r²SCAN+rVV10 predicts that normal spinel magnesium aluminium oxide has a lattice thermal conductivity along the most conductive direction at 300 K (BTE, r2SCAN) of 37.03 W/mK.
r2SCAN gives aluminium antimonide a lattice thermal conductivity along the most conductive direction at 300 K (BTE, r2SCAN) of 61.27 W/mK and a κL(isotopically pure)/κL(natural) − 1 (r2SCAN, 300 K) of 5.76 %.
r2SCAN gives pyrochlore indium digermanate a lattice thermal conductivity along the most conductive direction at 300 K (BTE, r2SCAN) of 2.66 W/mK.
r²SCAN+rVV10 gives AgMg2InTe4 (silver magnesium indium telluride) in I-42m a lattice thermal conductivity along the most conductive direction at 300 K (BTE, r2SCAN) of 2.53 W/mK and a ΔκL/κL from natural to isotopically pure composition (r2SCAN+vdW, 300 K) of 1.2 %.
r2SCAN predicts that ilmenite-type LiNbO3 in R-3 has a lattice thermal conductivity along the most conductive direction at 300 K (BTE, r2SCAN) of 3.21 W/mK.
r²SCAN+rVV10 predicts that RbAuSe in Cmcm has a lattice thermal conductivity along the most conductive direction at 300 K (BTE, r2SCAN) of 1.52 W/mK and a ΔκL/κL from natural to isotopically pure composition (r2SCAN+vdW, 300 K) of 0.5 %.
r²SCAN+rVV10 gives Hg2BeTe3 (mercury beryllium telluride) in Cc (temperature: 300) a lattice thermal conductivity along the most conductive direction at 300 K (BTE, r2SCAN) of 0.76 W/mK, an isotopically pure average lattice thermal conductivity at 300 K (r2SCAN, BTE) of 0.67 W/mK, a r2SCAN BTE 4ph share of heat-carrying phonon scattering at T = 300 K of 28.0 %, a Λ50 at 300 K (phonon BTE, r2SCAN) of 46.3 nm, an aa component of the lattice thermal conductivity tensor at 300 K (BTE with r2SCAN force constants) of 0.66 W/mK and a component of the lattice thermal conductivity tensor along b at 300 K (DFT-r2SCAN, BTE) of 0.61 W/mK.
r2SCAN gives ZnAlSbTe in R3m a lattice thermal conductivity along the most conductive direction at 300 K (BTE, r2SCAN) of 16.03 W/mK.
r²SCAN+rVV10 predicts that Ag3Hg2In3Te8 (silver mercury indium telluride) in P-4 has a lattice thermal conductivity along the most conductive direction at 300 K (BTE, r2SCAN) of 0.74 W/mK.
r2SCAN predicts that NiSi3P4 in I-42m has a lattice thermal conductivity along the most conductive direction at 300 K (BTE, r2SCAN) of 48.62 W/mK and a κL(isotopically pure)/κL(natural) − 1 (r2SCAN, 300 K) of 4.1 %.
r2SCAN predicts that ordered Ga0.5Al0.5N in P3m1 has a lattice thermal conductivity along the most conductive direction at 300 K (BTE, r2SCAN) of 213.26 W/mK.
r2SCAN gives chalcopyrite copper aluminum selenide (temperature: 300, grain: 1) a lattice thermal conductivity along the most conductive direction at 300 K (BTE, r2SCAN) of 6.13 W/mK, an isotopically pure average lattice thermal conductivity at 300 K (r2SCAN, BTE) of 5.81 W/mK, a r2SCAN BTE 4ph share of heat-carrying phonon scattering at T = 300 K of 14.1 %, a Λ50 at 300 K (phonon BTE, r2SCAN) of 147.3 nm, an aa component of the lattice thermal conductivity tensor at 300 K (BTE with r2SCAN force constants) of 5.58 W/mK and a component of the lattice thermal conductivity tensor along b at 300 K (DFT-r2SCAN, BTE) of 5.58 W/mK.
r2SCAN gives CaGaO(BO3) in Ccc2 a lattice thermal conductivity along the most conductive direction at 300 K (BTE, r2SCAN) of 3.90 W/mK.
r²SCAN+rVV10 predicts that CdIn2Se4 in I-42m has a lattice thermal conductivity along the most conductive direction at 300 K (BTE, r2SCAN) of 4.83 W/mK.
r²SCAN+rVV10 predicts that BiAs2S4 in P1 has a lattice thermal conductivity along the most conductive direction at 300 K (BTE, r2SCAN) of 0.86 W/mK.
r2SCAN gives Cd3MnTe4 in I-42m (temperature: 300) (remark: without scattering by spins) a lattice thermal conductivity along the most conductive direction at 300 K (BTE, r2SCAN) of 4.97 W/mK, an isotopically pure average lattice thermal conductivity at 300 K (r2SCAN, BTE) of 4.96 W/mK, an aa component of the lattice thermal conductivity tensor at 300 K (BTE with r2SCAN force constants) of 4.97 W/mK, a component of the lattice thermal conductivity tensor along b at 300 K (DFT-r2SCAN, BTE) of 4.97 W/mK and a c-axis lattice thermal conductivity at 300 K from the Boltzmann transport equation with r2SCAN of 4.77 W/mK.